First-principles data

- Cu2FeSiS4 (Pmn2_1, orthorhombic): time-dependent r2SCAN position of the main maximum of −Im(1/ε) in TD-DFT 20.1 eV
- CoRu6Si (P4/mmm, tetragonal), (113) face: r²SCAN surface formation energy 2.33 J/m²
- MgMo2O5 (Cmcm, orthorhombic): r2SCAN+U, with HSE06's ε∞ static relative permittivity 12.5
- Hf4Os5Al (P4/mmm), (103) surface: r²SCAN WF 4.27 eV
- Ta4Fe4Si7 (I4/mmm, tetragonal): r2SCAN, from the optical spectrum plasma frequency ωp of the free electrons 2.29 eV
- BiBO3 (bismuth orthoborate) (P2_1/c, monoclinic): derived from AMSET without the carriers' screening of phonons (r2SCAN's bands fitted to HSE06's, with spin-orbit coupling), and from the phonons' Boltzmann equation (r2SCAN) peak p-type ZT at 600 K with the lattice thermal conductivity scaled from 300 K 0.078
- Ho3Tm2S6 (C2/m, monoclinic): r²SCAN bulk modulus B0 85 GPa
- ZnAs (Pbca), (101) surface: r²SCAN surface formation energy 0.58 J/m²
- NiBe4Al (F-43m): r2SCAN with the coupling to phonons linear specific heat coefficient γel (r2SCAN, incl. any SOC correction) 3.68 mJ/(mol K²)
- dehydroxylated pyrophyllite (Al2Si4O11) (P-1): r2SCAN+rVV10 bulk modulus B0 57 GPa
- MnO(SeO4) (C2/c, monoclinic): r²SCAN maximum local magnetic moment 2.17 Bohr magnetons, magnetization 0.00 T, energy by which FM order is favored over the best competing order -107 meV per magnetic atom
- GeSb4S7 (P-3m1, trigonal): r2SCAN+rVV10 E_form -0.23 eV per atom
- ScMoB4 (Pmma, orthorhombic): r²SCAN E_form -0.70 eV per atom
- Rb2PaF7 (C2/c): r2SCAN with the gap of HSE06, with independent particles film extinction coefficient at 365 nm 0.00, film RI at 365 nm 1.59
- C2N2 (Pbca): HSE electron complexity factor (HSE06) 1, effective mass m* of electrons along the axis of smallest mass from the HSE06 hybrid functional 1.42 m_e, me* (HSE06, heaviest direction) 3.38 m_e, minimum same-k energy spacing from the lowest conduction band to the next near the conduction band minimum in HSE06 0.16 eV, assured electron complexity factor (HSE06) 1, assured HSE06 electron DOS effective mass 2.18 m_e
- Dy3Mg8 (R-3m): Meep, on r2SCAN+rVV10 wire-grid PER at 365 nm 24.4 dB, wire-grid polarizer transmittance at 365 nm 68 %
- La4ON2 (R-3m, rhombohedral): GGA-PBEsol shear modulus 22 GPa, modulus of elasticity 58 GPa
- Cd4TeSe3 (P-43m, cubic), (100) face: r2SCAN+rVV10 surface formation energy 0.52 J/m²
- ScInO3 (P63cm): HSE calculated direct band gap 3.71 eV, mass per unit volume 5.49 g/cm³, E_hull (compound itself excluded from the hull) 122 meV/atom
- Zr3O (P6322), (11-22) surface: r²SCAN surface formation energy 1.97 J/m²
- Mn4Ta2O9 (P-3c1, trigonal): r2SCAN with independent particles and HSE06's gap, at 589 nm birefringence at 589 nm (if below the direct band gap) 0.096, refractive index n at 589 nm (below the direct band gap) 2.17
- Sr2Hf7O16 (R-3, rhombohedral): HSE lattice contribution to the a-axis thermal conductivity at 300 K (HSE06 + BTE) 5.35 W m⁻¹ K⁻¹, lattice thermal conductivity κb at 300 K from HSE06 BTE calculations 5.35 W m⁻¹ K⁻¹, component of the lattice thermal conductivity tensor along c at 300 K (DFT-HSE06, BTE) 6.30 W m⁻¹ K⁻¹, Λ50 at 300 K (phonon BTE, HSE06) 41.5 nm, mean phonon thermal conductivity κph at 300 K for isotopically pure material (Boltzmann transport, HSE06) 5.67 W m⁻¹ K⁻¹, four-phonon scattering fraction for heat-carrying phonons at 300 K (BTE, HSE06) 4.3 %
- HfAsTe (Immm, orthorhombic), temperature: 300: HSE four-phonon scattering fraction for heat-carrying phonons at 300 K (BTE, HSE06) 5.9 %, Λ50 at 300 K (phonon BTE, HSE06) 44.3 nm
- AsTe (Fm-3m, cubic): anisotropic Eliashberg theory in PBEsol Tc (aniso. Eliashberg) 6.5 K